Crystal; Space group; Method; Energy of mixing from AgHg2GaSe4 and AgHg2GaS4 in the I-42m structure [meV/atom]
AgHg2GaSe2S2; #42; BLYP; 5.876